Calculated properties

| crystal | space group | case | theory | surface energy σ [J m⁻²] |
|---|---|---|---|---|
| Ca₆GaSbO₂ (110) | No. 225 | alternative termination | r²SCAN | 1.19 |
| La₄In (101) | No. 87 | - | r²SCAN+rVV10 | 1.05 |
| Sr₂Mo₂Ni₁₂Ga₃ (101̄1) | No. 160 | non-spin-polarized | r²SCAN | 1.32 |
| CaGa4 | C2/m | (110) surface | r²SCAN | 0.73 |
| Li2Ac3Rh7 | R3m | (0001) surface | r²SCAN | 0.88 |
| CaPtCd (101) | No. 62 | - | r²SCAN | 0.94 |
| AcRu₂B₂ (110) | No. 70 | - | r²SCAN | 1.63 |
| alpha-VIr (110) | No. 65 | - | r²SCAN+rVV10 | 2.96 |